Calculated properties

Calculations on a C vacancy with added 3 H near the interface of nitrided SiO2 on the polar faces of 4H-SiC (3.8 Å into the 4H-SiC from interface 1, the Si face, (0001), of 4H-SiC against nitrided SiO2) with HISS (remark: one site in one model; not checked against measurements) yield a binding energy (positive if bound) relative to 3 free H atoms (charge +2 before and after) of 5.09 eV, a binding energy (positive if bound) relative to 3 free H atoms (charge +1 before and after) of 7.67 eV, a binding energy (positive if bound) relative to 3 free H atoms (charge 0 before and after) of 7.21 eV, a binding energy (positive if bound) relative to 3 free H atoms (charge -1 before and after) of 7.29 eV, a binding energy (positive if bound) relative to 3 free H atoms (Fermi level at the VBM of 4H-SiC) of 6.52 eV and a binding energy (positive if bound) relative to 3 free H atoms (Fermi level at mid-gap of 4H-SiC) of 7.67 eV.